- C2F2⁻ + F dissociation channel of electron attachment to an isolated C2F3 molecule, parent molecule: trifluorovinyl radical: CCSD(T)//ωB97X-D3(BJ) (remark: not checked against measurements) 0 K thermochemical limit for the reaction 2.50 eV
- amorphous indium-gallium oxide (1:2 In:Ga), In atom (bonded to 6 O; 3.64 Å from the defect) at interstitial H (charge -1; as H on metal; nearest metals In at 1.8 Å, In at 2.0 Å, Ga at 2.8 Å, In at 3.0 Å and In at 3.6 Å): HSE06 on r²SCAN geometries (remark: such values missed their lab check, which had only other elements; a learned potential made the glass; usually not the lowest form at this charge; includes a lasting rearrangement of the glass) nuclear quadrupole interaction constant C_Q(¹¹⁵In) 160 MHz
- gaseous SiMe3(NiPr2), name: (diisopropylamino)trimethylsilane: PBE0-D3(BJ)//ωB97X-D3(BJ) (remark: not checked against measurements) vertical ionization potential 7.42 eV, IE_ad 7.05 eV
- FeCl2(10-14) facet, reaction Fe(acac)* + Cl* + Hacac(g) → Fe(acac)2* + HCl(g) at a top Fe atom (originally bonded to 5 Cl), 1.50 nm² surface cell: HSE06-D3(BJ)//r²SCAN+rVV10 (remark: not checked against measurements) energy change on ligand uptake 0.15 eV